Calculated properties

We ran r2SCAN meta-GGA on the (011) face of manganese iron silicide (MnFeSi2) (space group P21, no. 4) and found that its surface energy σ is 1.83 J m-2.
When the (31-1) surface of Mg2Ge2As3P (space group C2) is calculated with r2SCAN meta-GGA (remark: may be polar), the surface energy σ is 0.79 J m-2.
When the (011) surface of SrLaFeRuO6 (space group Pc) is calculated with r2SCAN meta-GGA (remark: may be polar), the surface energy σ is 1.30 J m-2.
We ran r2SCAN+rVV10 on the (110) face of indium bismuth telluride (InBi2Te) (space group P4/mmm, no. 123) and found that its surface energy σ is 0.37 J m-2.
When the (101) face of niobium osmium boride (NbOsB) (space group Pbam, no. 55) is calculated with r2SCAN meta-GGA, the surface energy σ is 3.48 J m-2.
When FeSbSe(001) surface (space group P21/c, no. 14) (spin-paired calculation) is calculated with r2SCAN+rVV10, the surface energy σ is 1.26 J m-2.
We ran r2SCAN meta-GGA on the (11-23) face of Mg2Ni3Zn intermetallic (space group P63/mmc, no. 194) (spin-paired calculation) and found that its surface energy σ is 1.65 J m-2.
When In4As3Se(102) surface (space group I-42m, no. 121) is calculated with r2SCAN+rVV10, the surface energy σ is 0.51 J m-2.
We ran r2SCAN meta-GGA on the (10-11) face of LaMg2Bi2 intermetallic (space group P-3m1, no. 164) and found that its surface energy σ is 0.42 J m-2.
When the (102) face of magnesium zinc telluride (MgZn3Te4) (space group I-42m, no. 121) is calculated with r2SCAN+rVV10, the surface energy σ is 0.44 J m-2.
When the (110) surface of Ca4Rh3 (space group C2/c) is calculated with r2SCAN meta-GGA, the surface energy σ is 0.74 J m-2.
We ran r2SCAN meta-GGA on the (103) surface of ZrTi2Ga4 (space group I4/mmm) and found that its surface energy σ is 1.74 J m-2.